Simulation summary

Compound	Symmetry	Functional	Remark	Result
BiCu2VO6	P-1	r2SCAN	-	hydrostatic pressure coefficient of the energy gap -1.6 meV/GPa; calculated band gap volume deformation potential 0.14 eV; calculated slope of the minimum direct gap vs. ln(V/V0) 0.33 eV; log-log slope of magnetic moment versus volume 0.18; inverse volume compressibility 88.0 GPa
GaZnMg	P-6m2	r2SCAN	-	reflectance at 450 nm 64 %; reflectance at 550 nm 83 %; reflectance at 633 nm 79 %; reflectance at 650 nm 78 %
CrYNdN4	P21/m	r2SCAN shifted to the HSE06 gap	4f levels left out	calculated energy difference ΔE (absorption onset minus band gap) 0.45 eV; E_onset (direct absorption, α = 10/μm) 2.94 eV; 589 nm absorption coefficient due to k-conserving transitions 0.00 per μm; ideal solar cell efficiency for a 0.5 μm thick absorber with direct absorption only 8.4 %
Nb2Ru3Sn	Cmmm	r2SCAN	-	EFG tensor eigenvalue Vzz for Nb -1.59 ×10²¹ V/m²; asymmetry parameter of the electric field gradient at Nb 0.76; magnitude of CQ(Nb) 12.3 MHz; highest zero-field quadrupole resonance frequency of the Nb nuclei 1.95 MHz; EFG tensor eigenvalue Vzz for Sn 7.00 ×10²¹ V/m²; asymmetry parameter of the electric field gradient at Sn 0.51
La3Zn2In3	Cmcm	r2SCAN	metallic, and in good metals electrons carry most of the heat	B/G 1.54; longitudinal sound velocity vL 3.85 km/s; shear-wave speed cs 2.27 km/s; Debye-averaged speed of sound 2.52 km/s; Debye temperature 250 K; κ_min 0.52 W/(m·K)
Ir2BaGe2	Fddd	r2SCAN	-	imaginary part of the interband dielectric function at 3 eV 9.6; imaginary part of the interband dielectric function at 5 eV 7.7
La2Rh4CuSn3	P-4m2	r2SCAN	-	La 5d partial density of states at the Fermi level per eV per La atom 0.60; La 4f partial density of states at the Fermi level per eV per La atom 0.084; Rh 4d partial density of states at the Fermi level per eV per Rh atom 0.44; Cu 3d partial density of states at the Fermi level per eV per Cu atom 0.15; Sn 5s partial density of states at the Fermi level per eV per Sn atom 0.054; Sn 5p partial density of states at the Fermi level per eV per Sn atom 0.39
Y3Na4AsS8	R-3m	r2SCAN	-	electron effective mass m* 0.43 m₀
Mo5V6Ge	Immm	r2SCAN	-	NN V–Mo separation 2.60 angstrom; NN V–Ge separation 2.67 angstrom
C4H14Br4N2Sn	P21/c	r2SCAN+rVV10 shifted to the HSE06 gap	-	long-wavelength limit of the optical refractive index n∞ 1.76; high-frequency dielectric constant 3.10; index of refraction n for 589 nm light 1.80; long-wavelength birefringence 0.034; 589 nm birefringence 0.036; Abbe value 29
GaBaN	Pmma	r2SCAN+rVV10	-	mean Ba Bader volume 27.1 Å^3; mean Ga Bader volume 25.4 Å^3; mean N Bader volume 15.3 Å^3
Hf4GeC2	Cmcm	r2SCAN	-	calculated band gap including spin-orbit coupling 0.00 eV
Cr3GaSe5	C2/m	r2SCAN	-	electron effective mass m* 2.70 m₀
C3H6N14O2	P-1	r2SCAN+rVV10	-	hole effective mass at 11 degrees from the crystallographic a direction 3.6 m₀; effective mass of holes at 11° to the ac-plane normal 12 m₀
Cd2K6O5	Cm	r2SCAN shifted to the HSE06 gap	-	long-wavelength limit of the optical refractive index n∞ 1.78; high-frequency dielectric constant 3.16; index of refraction n for 589 nm light 1.88; long-wavelength birefringence 0.129; 589 nm birefringence 0.199; E_onset (direct absorption, α = 1/μm) 2.57 eV
Pt4PdSc5	P4/mmm	r2SCAN	-	calculated band gap including spin-orbit coupling 0.00 eV